Task: estimate the HISS result for Mn2Ge (P6_3/mmc) (+4.5% shear strain between [0001] and [11-20]).
Answer: DOS within ~0.2 eV of E_F 0.458 states/eV per atom, spin polarization P close to the Fermi level -39.24 % and maximum spin magnetic moment on a single atom 4.500 μ_B

Q: What does DFT (LDA) give for Hf3Pt2Au (P4/mmm)?
A: The DOS within ~0.2 eV of E_F is 0.850 states/eV per atom.

Q: What does DFT (r2SCAN) give for TaW2Ru (F-43m)?
A: The DOS within ~0.2 eV of E_F is 0.676 states/eV per atom, the Fermi velocity averaged over the Fermi surface is 4.240 10⁵ m/s, the orientationally averaged unscreened plasma frequency is 5.143 eV and the orientation-averaged ρλ product is 9.463 10⁻¹⁶ Ω m².

Q: What does HSE12s give for ScNb2Mn3 (P4/mmm) (at 8 GPa) (remark: doubtful: the cells may be in different spin or electronic states, so their differences needn't come from the stated change)?
A: The DOS within ~0.2 eV of E_F is 0.608 states/eV per atom, the spin polarization P close to the Fermi level is -20.59 % and the maximum spin magnetic moment on a single atom is 4.156 μ_B.

Q: What does DFT (r2SCAN) give for Cd2STe (Cm)?
A: The DOS within ~0.2 eV of E_F is 0.128 states/eV per atom.

Task: estimate the hybrid DFT (HSE06) result for HfTiAl2 (P4/mmm).
Answer: DOS within ~0.2 eV of E_F 0.558 states/eV per atom, Fermi velocity averaged over the Fermi surface 5.329 10⁵ m/s, Voigt–Reuss–Hill shear modulus 78.34 GPa, Young's modulus (Voigt–Reuss–Hill average) 192.0 GPa, elastic constant C11 193.3 GPa and elastic constant C12 85.46 GPa

Task: estimate the DFT (r2SCAN) result for NiCuAl (Cmcm).
Answer: DOS within ~0.2 eV of E_F 0.280 states/eV per atom

Task: estimate the DFT (LDA) result for TiCu2Al (Fm-3m).
Answer: DOS within ~0.2 eV of E_F 0.418 states/eV per atom and Fermi velocity averaged over the Fermi surface 4.976 10⁵ m/s

Task: estimate the SG4 result for TiHfS2Se2 (P-3m1) (at 6 GPa).
Answer: DOS within ~0.2 eV of E_F 0.213 states/eV per atom

Task: estimate the hybrid DFT (HSE06) result for MgLaAu2Zn2 (P-3m1).
Answer: DOS within ~0.2 eV of E_F 0.509 states/eV per atom

Q: What does hybrid DFT (HSE06) give for SrAg5Ga (I-4m2)?
A: The DOS within ~0.2 eV of E_F is 0.284 states/eV per atom.

Task: estimate the DFT (PBEsol) result for W3V (Cmcm) (on the lattice of Nb3V).
Answer: DOS within ~0.2 eV of E_F 0.430 states/eV per atom